With GW (G0W0@PBE), we obtain for tetragonal zirconium oxide (+1.5% biaxial strain in the (110) plane) a theoretical smallest direct gap of 5.518 eV. In the lab, ZrO2 (tetragonal, P42/nmc) shows a smallest direct gap of 5.87 eV (film, nanostructure, 5 nm layers in Al2O3 nanolaminate, Al2O3 absorption subtracted, optical transmission and reflection). With HSEsol, we obtain for a free-standing 2D crystal of MoSe2Te2W a theoretical smallest direct gap of 1.685 eV. With r²SCAN, we obtain for Al2GaP3 in No. 156 a theoretical smallest direct gap of 2.526 eV. With PBE0, we obtain for GaInN4Sc2 in No. 11 a theoretical smallest direct gap of 3.324 eV. Calculations on InN4ScY2 in No. 139 with WC yield a theoretical smallest direct gap of 0.439 eV. With HSE, we obtain for MgSnSiO5 in Amm2 (+0.8% uniaxial strain along [001]) a theoretical smallest direct gap of 4.320 eV. With DFT-LDA, we obtain for tetragonal ZrOS in P4/nmm (+2% biaxial strain in the (001) plane) a theoretical smallest direct gap of 0.732 eV. Calculations on wurtzite aluminum antimonide in No. 186 with GW (G0W0@PBE) yield a theoretical smallest direct gap of 1.523 eV. Experimentally, AlSb (zincblende, F-43m) has a smallest direct gap of 2.39 eV (0 K). Calculations on BrClCs2I4Sn in No. 107 (-1.5% biaxial strain in the (001) plane) with MS2 yield a theoretical smallest direct gap of 0.746 eV. Calculations on ordered Hg0.25Zn0.75Te in No. 156 (+3% biaxial strain in the (11-20) plane, other dimensions held) with GGA-PBE (remark: doubtful: the gap is so narrow that the bands may be crossed or inverted) yield a theoretical smallest direct gap of 0.114 eV. With PBEsol+U, we obtain for a free-standing 2D crystal of ordered W0.5Mo0.5O3 (+0.5% uniaxial strain along a shortest lattice vector) a theoretical smallest direct gap of 2.396 eV. Calculations on ordered SnS1.5Se0.5 in No. 44 with HSE06@PBE yield a theoretical smallest direct gap of 1.348 eV.